amorphous phase of SiO2, reaction Si-O + H2S → Si-SH + H-O of one molecule with one Si-O bond, at one 1.62 Å bond picked as typical, with the attacked Si bonded to 4 O, and the leaving O to 2 Si at an angle of 128° to the bond, in the product / r2SCAN+rVV10 (remark: a learned potential made the glass) / distance of the departing oxygen atom from the attacked silicon atom 2.56 Å / distance between the attacked Si and the S of the molecule 2.11 Å / S–H distance (S from the molecule, H the transferred atom) 2.70 Å / distance d(O–H) between the leaving and transferred atoms 0.98 Å
Si32C16O48H32 model of organosilicate glass (SiCOH) in which one bridge in four is CH2, reaction Si-O + H2O → Si-OH + H-O of one molecule with one Si-O bond, at one 1.63 Å bond picked as typical, with the attacked Si bonded to 4 O, and the leaving O to 2 Si at an angle of 144° to the bond, at the transition state / r2SCAN+rVV10 (remark: the glass is a bond-switching model) / distance of the departing oxygen atom from the attacked silicon atom 1.96 Å / distance between the attacked Si and the O of the molecule 1.77 Å / O–H distance (O from the molecule, H the transferred atom) 1.53 Å / distance d(O–H) between the leaving and transferred atoms 1.01 Å
OSG (SiCOH) with two methyl groups per three Si atoms (modeled as Si27C18O45H54), reaction Si-O + HCl → Si-Cl + H-O of one molecule with one Si-O bond, at one 1.63 Å bond picked for a low transition state, with the attacked Si bonded to 3 O and 1 C, and the leaving O to 2 Si at an angle of 140° to the bond, with the molecule beside it, before it reacts / r2SCAN+rVV10 (remark: the glass is a bond-switching model) / distance of the departing oxygen atom from the attacked silicon atom 1.65 Å / distance between the attacked Si and the Cl of the molecule 3.90 Å / Cl–H distance (Cl from the molecule, H the transferred atom) 1.30 Å / distance d(O–H) between the leaving and transferred atoms 1.93 Å
amorphous Si36O75H6 cell representing SiO2 with one OH per six silicon atoms, reaction Si-OH + H2O → Si-OH + H2O of one molecule with one Si-OH bond, at one 1.62 Å bond picked for a low transition state, with the attacked Si bonded to 4 O, and the leaving O to 1 H and 1 Si at an angle of 114° to the bond, with the molecule beside it, before it reacts / r2SCAN+rVV10 (remark: the glass is a bond-switching model) / distance of the departing oxygen atom from the attacked silicon atom 1.63 Å / distance between the attacked Si and the O of the molecule 3.67 Å / O–H distance (O from the molecule, H the transferred atom) 0.97 Å / distance d(O–H) between the leaving and transferred atoms 3.31 Å
amorphous phase of Si2N2O, reaction Si-O + HCl → Si-Cl + H-O of one molecule with one Si-O bond, at one 1.6 Å bond picked as typical, with the attacked Si bonded to 3 O and 1 N, and the leaving O to 2 Si at an angle of 145° to the bond, in the product / r2SCAN+rVV10 (remark: a learned potential made the glass; other bonds change too; the attacked bond doesn't fully break) / distance of the departing oxygen atom from the attacked silicon atom 1.89 Å / distance between the attacked Si and the Cl of the molecule 2.18 Å / Cl–H distance (Cl from the molecule, H the transferred atom) 3.39 Å / distance d(O–H) between the leaving and transferred atoms 0.99 Å
phosphosilicate glass (PSG) with P:Si = 1:8 (Si32P4O74 model), reaction Si-O + H2O → Si-OH + H-O of one molecule with one Si-O bond, at one 1.62 Å bond picked as typical, with the attacked Si bonded to 4 O, and the leaving O to 2 Si at an angle of 148° to the bond, with the molecule beside it, before it reacts / r2SCAN+rVV10 (remark: the glass is a bond-switching model) / distance of the departing oxygen atom from the attacked silicon atom 1.63 Å / distance between the attacked Si and the O of the molecule 2.63 Å / O–H distance (O from the molecule, H the transferred atom) 0.97 Å / distance d(O–H) between the leaving and transferred atoms 2.97 Å